First-principles data

formula & symmetry & system & functional & remark & result & experimental value \\
\hline
ZrSSe & P63mc & sheet, 1 layer & PBE+D3(BJ) & - & energy of cleavage 0.41 J/m2 & - \\
AlInO3 & R32, No. 155 & - & MACE-MPA-0 (machine-learned potential) & - & single-crystal elastic constant C44 79.94 GPa; highest Gamma-point phonon wavenumber of the calculated cell 654.5 cm⁻¹; polycrystalline Poisson's ratio ν (Hill average) 0.299; longitudinal acoustic velocity (polycrystalline average) 7.199 km/s; polycrystalline transverse sound velocity 3.856 km/s; Debye temperature Θ_D from the average sound velocity 579.1 K & - \\
barium ferroniobate (Ba2FeNbO6) & P4/mmm, No. 123 & neutral oxygen-site vacancy (next to 1 Fe and 1 Nb), 30 atoms per supercell, pure elements as reference & DFT-r2SCAN & not the ground state & formation enthalpy 4.55 eV & - \\
titanium monosilicide (TiSi) & Cmmm, No. 65 & (010)-oriented surface, 10.3 Å thick & DFT-r2SCAN & - & average nearest-neighbor distance 2.630 angstrom; height difference between the highest and lowest nuclei in the film 8.489 angstrom; shortest interatomic distance 2.629 angstrom & - \\
B4 magnesium selenide(11-20) slab & - & 4.2 Å thick & PW91 & - & E_vac − E_VBM 6.40 eV & - \\
Nb3Te4(0001) slab & P6_3/m, No. 176 & 5.4 Å thick & DFT-PBEsol & - & theoretical bandgap energy 0.00 eV & bulk Nb3Te4 (Nb3Te4 type, P63/m): band gap 0 eV (a metal, no gap) \\
InGaSSe & R3m & - & PET-MAD-S 1.6+D3(BJ) (machine-learned potential) & without LO-TO splitting & highest optical phonon frequency at Γ 303 cm⁻¹ & - \\
FeBC & P63mc & (10-10) surface, 7.1 Å film & DFT (LDA) & - & DOS near E_F (about ±0.2 eV) 0.648 states/eV per atom; DOS spin polarization near E_F -53.41 %; largest local magnetic moment (spin contribution) 2.415 Bohr magnetons & - \\
PbZnS2 & P63mc & neutral Pb vacancy, 32-atom cell, from the pure elements & rev-vdW-DF2 & - & formation enthalpy 2.65 eV & - \\
WMoN2 & P3m1 & - & DFT-PBE & - & Debye temperature Θ_D from the average sound velocity 386.9 K & - \\
cubic perovskite rubidium magnesium trifluoride & Pm-3m, No. 221 & strontium-on-rubidium substitution, 25% Sr doping & DFT-PBEsol & doubtful & M_tot per cell 0.343 Bohr magnetons; largest local magnetic moment (spin contribution) 0.009 Bohr magnetons & - \\
TiZrSi4 & F222, No. 22 & hafnium-on-zirconium substitution, 16.7% Hf doping & LAK & - & DOS near E_F (about ±0.4 eV) 0.325 states/eV per atom & - \\